Calculated properties

PBEsol predicts that a Sn atom occupying a Zn lattice site (SnZn) (next to 1 Co, 2 Mg and 9 Zn) in Mg-Co-Zn compound MgCoZn₁₁ (P1̄, triclinic) (1 out of 22) has a density of states within about 0.4 eV of the Fermi level of 0.338 states/eV per atom.
HSE06 gives a neutral Ga vacancy (5-fold site) in SrRhGa3 (I4mm) (25-atom cell) a density of states within about 0.4 eV of the Fermi level of 0.437 states/eV per atom.
rev-vdW-DF2 predicts that a Se atom occupying an I lattice site (SeI) (site 2 of 3) in La₆Ge₃I₅ (P1̄, triclinic) (1 out of 10) has a density of states within about 0.4 eV of the Fermi level of 0.257 states/eV per atom.
HSE12s gives TaGe (tantalum germanide) (P2₁3, cubic) a density of states within about 0.4 eV of the Fermi level of 0.271 states/eV per atom.
mBEEF gives a neutral Al-on-Hf antisite defect (AlHf) in Hf-Ti-Al compound Hf₂Ti₂Al₃ (Cmmm, orthorhombic) (28-atom simulation cell) a density of states within about 0.4 eV of the Fermi level of 0.619 states/eV per atom.
HSE06+D3(BJ) gives a Bi atom occupying a Te lattice site (BiTe) (site 2 of 4) in TiHfSe₂Te₂ (P3m1, trigonal) (1 out of 12) a density of states within about 0.4 eV of the Fermi level of 0.222 states/eV per atom.
PBEsol predicts that the Pt-Pd compound Pt₅Pd (P4/mmm, tetragonal) has a density of states within about 0.4 eV of the Fermi level of 1.575 states/eV per atom.
HSE06 gives an Al atom occupying a Si lattice site (AlSi) in TaCoSi (tantalum cobalt silicide) (Pnma, orthorhombic) (1 out of 8) a density of states within about 0.4 eV of the Fermi level of 0.246 states/eV per atom.
PBEsol predicts that Ni substituting for Pt in LaPtAuGa2 (Cmme) (1 in 6) has a density of states within about 0.4 eV of the Fermi level of 0.597 states/eV per atom.
optPBE-vdW gives Te substituting for Se (4-fold site) in Co4GaSe8 (I-4m2) (1 in 16) a density of states within about 0.4 eV of the Fermi level of 0.575 states/eV per atom.
LDA predicts that Ga substituting for Ta (site 1 of 3) in TaSe2 (P-6m2) (25% Ga) has a density of states within about 0.4 eV of the Fermi level of 0.660 states/eV per atom.
r2SCAN gives the Fe-Pd-Ni compound Fe₃PdNi₆ (P2₁/m, monoclinic) a density of states within about 0.4 eV of the Fermi level of 0.752 states/eV per atom, a spin polarisation near the Fermi level of -63.47 % and a largest spin moment on one atom of 3.148 μB.
rev-vdW-DF2 predicts that Ba₂PdAg₃Sb₄ (barium palladium silver antimonide) (P4̄m2, tetragonal) has a density of states within about 0.4 eV of the Fermi level of 0.414 states/eV per atom.
r2SCAN gives Sc3Au2CuZn3 (P31m) a density of states within about 0.4 eV of the Fermi level of 0.628 states/eV per atom.
GAM predicts that the Zr-Hf-Ta-Co compound ZrHfTa₃Co (I4/mmm, tetragonal) has a density of states within about 0.4 eV of the Fermi level of 1.144 states/eV per atom.
mBEEF gives a neutral interstitial C atom (Cᵢ) in Rh₆SrGe₃Si (P6̄m2, hexagonal) (33-atom simulation cell) a density of states within about 0.4 eV of the Fermi level of 0.371 states/eV per atom.